Calculated properties

Compound & Symmetry & Case & Theory & Result \\
\hline
CdIn4P4S & R3m & - & DFT-r2SCAN & lattice constant a 4.173 Å; lattice constant c 51.18 Å \\
Ca4PdO6 & R-3c & potassium substituting for calcium (6-fold site), 1 in 16 & DFT-r2SCAN & lattice constant a 9.251 Å; lattice constant c 11.36 Å; mean distance from the doped site to its 6 nearest neighbours 2.482 Å; change in volume per atom 0.918 % \\
Ir3B2 & Fdd2 & - & DFT-r2SCAN & lattice constant a 10.11 Å; lattice constant b 12.09 Å; lattice constant c 3.887 Å; density 16.73 g/cm³; mean distance to the nearest neighbour 2.130 Å; shortest distance between two atoms 2.125 Å \\
CrMoCN & P-3m1 & - & DFT-r2SCAN & lattice constant a 2.777 Å; lattice constant c 10.93 Å \\
Sc2Ir5P2 & P4/mmm & silver substituting for iridium (14-fold site), 1 in 20 & DFT-r2SCAN & lattice constant a 4.024 Å; lattice constant c 8.416 Å; mean distance from the doped site to its 14 nearest neighbours 2.907 Å; change in volume per atom 0.708 % \\
La5Sn3O & P6_3/mcm & - & DFT-PBEsol & lattice constant a 9.363 Å; lattice constant c 6.613 Å \\
Ag3Zn2Al6 & R-3m & magnesium substituting for zinc, 1 in 8 & DFT-r2SCAN & lattice constant a 2.892 Å; lattice constant c 73.69 Å; mean distance from the doped site to its 12 nearest neighbours 2.867 Å; change in volume per atom 0.816 % \\
monoclinic AlNbO4 & - & tantalum substituting for aluminum, 1 in 6 & DFT-r2SCAN & lattice constant a 12.25 Å; lattice constant b 3.794 Å; lattice constant c 6.573 Å; mean distance from the doped site to its 6 nearest neighbours 1.994 Å; change in volume per atom 3.108 % \\
Cu3AsTe4 & Pmn2_1 & antimony substituting for arsenic, 1 in 4 & DFT-r2SCAN & lattice constant a 8.452 Å; lattice constant b 7.267 Å; lattice constant c 6.981 Å; mean distance from the doped site to its 4 nearest neighbours 2.819 Å; change in volume per atom 1.328 % \\
Ba2NH & R3m & oxygen substituting for nitrogen, 1 in 7 & DFT-r2SCAN & lattice constant a 3.923 Å; lattice constant c 20.98 Å; mean distance from the doped site to its 6 nearest neighbours 2.745 Å; change in volume per atom -1.126 % \\
Sc2Ga3AlN6 & P2/m & - & DFT-r2SCAN & lattice constant a 4.343 Å; lattice constant b 4.332 Å; lattice constant c 6.767 Å \\
Ta2Co3Si & P6_3/mmc & antimony substituting for silicon, 1 in 6 & DFT-r2SCAN & lattice constant a 4.829 Å; lattice constant c 7.567 Å; mean distance from the doped site to its 6 nearest neighbours 2.494 Å; change in volume per atom 1.975 % \\